Task: estimate the r2SCAN+rVV10 result for Sn-alloyed polar Pca2₁ ZrO2 with Sn on 6.25% of cation sites ((001) film at +2% biaxial strain, one quasi-random Zr30Sn2O64 cell, uniform polarization reversal with the polar and spacer layers swapping roles) (remark: not checked against measurements; the path passes a structure below both polar states).
Answer: energy barrier for polarization reversal 12.4 meV per formula unit